Simulation summary

[r2SCAN meta-GGA] Gd₆NiTe₂ [P6̄2m, no. 189]: calculated Eg = 0.0 eV
[HSE06 hybrid DFT] lithium trichlorostannate [R3c, no. 161]: calculated Eg = 4.6 eV
[HSEsol] BiInTe₂ [R3̄m, no. 166] (remark: without spin-orbit coupling): calculated Eg = 0.0 eV
[HSE06 hybrid DFT] calcium metagermanate wollastonite [P1̄, no. 2]: calculated Eg = 5.4 eV
[HSE06 hybrid DFT] SrLa₂Te₄ [I4̄2d, no. 122]: calculated Eg = 1.9 eV
[HSE06 hybrid DFT] Hf3ZrO8 [I-42m]: calculated Eg = 6.2 eV
[HSE06 hybrid DFT] AgMg₂AlSe₄ [Pmn2₁, no. 31]: calculated Eg = 3.0 eV
[GW (G0W0@HSE06)] Na₂Bi₄O₇ [C2/c, no. 15]: calculated Eg = 4.7 eV